Calculated properties

HSE06, of the electrons alone, at long wavelengths predicts that V3(PO4)2 in P2_1/c has a refractive index of 1.759 and a birefringence of 0.078.